DLPNO-CCSD(T)/CBS//B3LYP-D4 plus ωB97M-V/SMD solvation predicts that the aqueous reaction with reactants CH$_3$C(O)OOH and SiH(OH)(GeH$_3$)(SiH$_3$) and products CH$_3$COOH and Si(OH)$_2$(GeH$_3$)(SiH$_3$) (undissociated solutes at 1 mol L⁻¹ in pure water, no explicit solvent molecules) (remark: checked against only a few measurements) has a free energy of reaction ΔG$_r$ (T = 25 °C) of -444.6 kJ/mol. transition-state theory on r2SCAN+rVV10 predicts that the etch step (*Ge)3GeCl + NH3(g) → (*Ge)3Ge(NH2) + HCl(g) (NH3 replacing Cl) on Cl/Ge(111) at a coverage of one Cl on every top-layer Ge atom (supercell cross-section 1.25 nm²) (remark: this method missed its lab check on barriers; other bonds change too) has a log₁₀ of the barrier-crossing rate (s⁻¹ per free site) from the gas phase at 25 °C and 1 Torr of -6.5, a log₁₀ of the barrier-crossing rate (s⁻¹ per free site) from the gas phase at 250 °C and 1 Torr of -3.0, a log₁₀ of the barrier-crossing rate (s⁻¹ per free site) from the gas phase at 600 °C and 1 Torr of -1.0 and a log10 of the rate constant in s⁻¹ for reaction from the adsorbed state at 25 °C of 0.0.